GGA-PBEsol predicts that CsKAgSb (space group P2₁/m) (-3.6% biaxial strain parallel to (001)) has a strain energy E_s of 5.621 meV/atom and a mean in-plane stress σ_∥ (positive = tensile) of -0.676 GPa.

r²SCAN predicts that C40 CrSi2 (space group P6222) (+4.5% uniaxial strain along [11-20], other dimensions held) has a strain energy E_s of 29.19 meV/atom and a σ (uniaxial, tension positive) of 16.84 GPa.

r²SCAN predicts that Mg2SnPbS2Se2 (space group Cm) (-2% uniaxial strain along [001]) has a strain energy E_s of 1.748 meV/atom and a σ (uniaxial, tension positive) of -1.199 GPa.

PET-OMAD-S (machine-learned potential) gives alpha-Ga2O3 (space group R-3c) (+2% biaxial strain in the (10-10) plane) a strain energy E_s of 8.432 meV/atom and a mean in-plane stress σ_∥ (positive = tensile) of 6.779 GPa.

PET-OMAD-S+D3(BJ) (machine-learned potential) predicts that orthorhombic tridymite (SiO2) (space group C2221) (-2% biaxial strain in the (100) plane) has a strain energy E_s of 3.290 meV/atom and a mean in-plane stress σ_∥ (positive = tensile) of -1.996 GPa.

GGA-PBEsol predicts that ordered Hg₀.₁₂₅Zn₀.₈₇₅S₀.₇₅Te₀.₂₅ (space group P3m1) (+2% biaxial strain parallel to (0001)) has a strain energy E_s of 6.532 meV/atom and a mean in-plane stress σ_∥ (positive = tensile) of 2.332 GPa.

optB88-vdW gives HfPtSe3Te (space group P3m1) (-0.75% biaxial strain in the (0001) plane) a strain energy E_s of 1.302 meV/atom and a mean in-plane stress σ_∥ (positive = tensile) of -1.008 GPa.

r²SCAN predicts that ordered Cd₀.₈Hg₀.₂Te (space group R3m) (+1.5% [112̄0]/[0001] shear strain) has a strain energy E_s of 0.301 meV/atom and a shear stress τ of 0.182 GPa.